Calculated properties

- 1T-PtTe2, (0001) facet: r²SCAN+D4 surface energy 0.23 J/m²
- KY2Th6Al14Te2 (space group P-6m2, No. 187): r²SCAN bulk modulus 68 GPa
- Ba2Zn2As2O (space group P-4m2, No. 115), (112) facet: PET-MAD, on structures that it relaxed and DFT didn't (remark: on (112), nearest to Ba and O) energy of CH4's fragments side by side by a learned potential, which relaxed the structures 0.17 eV
- M'-YTaO4 (space group P2/c, No. 13), O-site vacancy (V_{O}): the study of a defect (r²SCAN, against HSE06's band edges) mid-gap formation energy of an O vacancy at the oxygen-poor limit -0.23 eV
- (As4SeS2)(As4S3)2 (space group P-1, No. 2): r²SCAN+D4 volume 27.3 Å³ per atom
- ordered Sc0.25Ga0.75N (space group Pmn21, No. 31): r²SCAN volume 12.1 Å³ per atom
- UCo2AsN (space group Cmcm, No. 63): r²SCAN density 11.09 g/cm³, energy above competing phases 168 meV/atom, cohesive energy 5.20 eV/atom, states at Fermi level 0.57 per eV per atom
- CsPt3CdIn4 (space group P-4m2, No. 115): r²SCAN+rVV10 formation energy -0.45 eV per atom
- Ge2ClF3 (space group P212121, No. 19): r²SCAN+rVV10 formation energy -1.88 eV per atom
- Ti14W4B4C17 (space group R-3m, No. 166), (0001) facet: r²SCAN surface energy 0.83 J/m²
- Zn3Ga4Ge3N10 (space group P21): HSE calculated least direct gap 3.19 eV, calculated band gap with spin-orbit coupling 3.19 eV, density 6.09 g/cm³, energy above competing phases 2 meV/atom
- Pb7PdTi16O40 (space group Amm2, No. 38): r²SCANh magnetic moment 0.00 μB per atom